With CCSD(T)//ωB97X-D3(BJ), we obtain for the reaction ZrCl3Br(g) → ZrCl3(g) + Br(g) (remark: not checked against measurements) a BDE(0 K) of 4.20 eV.
With RPBE//rev-vdW-DF2, we obtain for the reaction CHCHC* → C2H2* + C* on Si-terminated hexagonal MoSi2(10-11) (remark: not checked against measurements) a surface reaction energy ΔE, each adsorbate in its own cell of 0.15 eV.
With harmonic transition-state theory on rev-vdW-DF2, we obtain for the reaction (CH3)2NNH2* → N(CH3)2* + NH2* on Ru(0001) precovered with 1.9 (EtCp) per nm² (slab cell with a surface area of 1.59 nm²) (remark: this method missed its lab check on clean surfaces' barriers; may be too fast, as any rise to the separated fragments isn't counted) a lg(k_fwd/s⁻¹) at 200 °C of 11.1, a lg(k_fwd/s⁻¹) at 300 °C of 11.4 and a lg(k_fwd/s⁻¹) at 400 °C of 11.7.
Calculations on O2* dissociation to 2 O* on CH2CHCH2/Rh(111) at a coverage of 2.0 CH2CHCH2/nm² (slab cell with a surface area of 1.01 nm²) with r2SCAN+rVV10//rev-vdW-DF2 (remark: the same calculation in rev-vdW-DF2 missed its lab check on clean surfaces' barriers; the slab's lower magnetic state isn't used) yield an Ea from the adsorbed reactant of 0.12 eV and a reverse activation barrier from the separately adsorbed products of 2.99 eV.
Calculations on a free-standing 0.84 nm thick (10-10) film of molybdenum phosphide (#187) (asymmetric slab of 6 atomic layers, ordered F adlayer of 9.7 atoms/nm² on the P-terminated top surface, T = 300 K, transport along [0001]) with PBEsol on rescaled r2SCAN geometries (remark: not checked against measurements) yield a ballistic conductance per unit width at E − EF = -0.2 eV of 7.82 G₀/nm, a ballistic conductance per unit width at E − EF = -0.1 eV of 8.20 G₀/nm, a ballistic conductance per unit width at E − EF = +0.1 eV of 7.65 G₀/nm and a ballistic conductance per unit width at E − EF = +0.2 eV of 6.05 G₀/nm.
Calculations on tetragonal (P42/nmc) Hf0.5Zr0.5O2 with Y on 12.5% of the cation sites and compensating vacancies on 3.12% of the O sites (clamped to the polar phase's (111) plane at +2% biaxial strain, in its own lowest orientation, one quasi-random Hf14Zr14Y4O62 cell) with r2SCAN+rVV10 (remark: the tetragonal cell is distorted, and is tetragonal only on average) yield a mean Z* of Y of 3.95 e, a mean Z* of Hf of 5.16 e, a mean Z* of Zr of 5.28 e and a mean Z* of O of -2.61 e.
Calculations on the reaction In(CH3)3(g) + NH2* → NH(In(CH3)2)* + CH4(g) (exchange with a surface group; the two bonds swap partners) at a surface Ga atom on otherwise bare GaN(10-10) (adjacent N-H group, surface supercell of 1.32 nm²) with transition-state theory on HSE06-D3(BJ)//r2SCAN+rVV10 (remark: not checked against measurements; a lower path may exist; other bonds change too) yield a log10 of the rate in s⁻¹ per unoccupied site for gas-phase reactant at 1 Torr crossing the barrier at 700 °C of -0.9, a log10 of the rate in s⁻¹ per unoccupied site for gas-phase reactant at 1 Torr crossing the barrier at 900 °C of -0.9 and a log10 of the rate in s⁻¹ per unoccupied site for gas-phase reactant at 1 Torr crossing the barrier at 1100 °C of -0.8.
Calculations on an O atom (bonded to 1 In, 1 Ga and 1 Zn; 3.14 Å from the defect) at an O vacancy holding one H (charge -1; as H on metal; the missing O was bonded to 2 Ga and 1 Zn; nearest metals Ga at 1.6 Å, Zn at 1.7 Å, Ga at 2.1 Å, Ga at 3.1 Å and Zn at 3.5 Å) in amorphous InGaZnO4 cooled from the melt at 3 K/ps with r2SCAN (remark: not checked against measurements; a learned potential made the glass; it may ionize in a larger cell; metals trap two of the electrons, and in HSE06 such forms are almost never as stable as charge +1; without the cell's charged background, about 0.2 eV higher per unit of positive charge; with the core hole its sign may differ) yield a ΔEB(O 1s, initial state) with respect to the pristine-film O average of -0.68 eV and a ΔEB(O 1s, initial state) with respect to the same site in the defect-free cell of -0.32 eV.